Task: estimate the PBE+D3(BJ) result for TiHf2Se6 [C2/m, no. 12].
Answer: unit cell dimension a 13.57 Å, unit-cell edge length b 3.644 Å, lattice parameter c 8.702 Å, mass density 7.051 g cm⁻³, mean NN distance 2.604 Å and β angle of the conventional unit cell 105.9 °

Q: What does GGA-PBEsol give for Hg substituting for Li (site 1 of 2) in Li2BaMgAsPO8 [P3] (25% Hg) (remark: doubtful)?
A: The calculated max. energy gap near EF is 1.065 eV.

Q: What does r²SCAN give for Nb2Si3C5 [R3m, no. 160]?
A: The average DOS within approximately ±0.4 eV of the Fermi level is 0.339 states/eV per atom.

Q: What does GGA-PBE give for the (010) surface of NbW3 [Cmmm] (6.7 Å film) (remark: doubtful)?
A: The average DOS within approximately ±0.2 eV of the Fermi level is 0.898 states/eV per atom.

Task: estimate the SCAN result for the elemental iron(111) surface [Fm-3m, no. 225] (film 17.7 angstroms in thickness) (remark: doubtful).
Answer: average DOS within approximately ±0.2 eV of the Fermi level 1.700 states/eV per atom

Q: What does PET-OMAD-S (machine-learned potential) give for Pb4SeS3 [Pm-3m, no. 221]?
A: The Debye temperature ΘD from the average sound velocity is 197.3 K.

Task: estimate the PET-OMAD-S (machine-learned potential) result for Zr5CN4 [C2/m, no. 12].
Answer: formation energy per atom -1.80 eV per atom

Q: What does GGA-PBEsol give for a (110) film of boron monophosphide (thickness ≈ 10 Å, As substituted for the outermost P)?
A: The E_vac − E_VBM is 5.20 eV.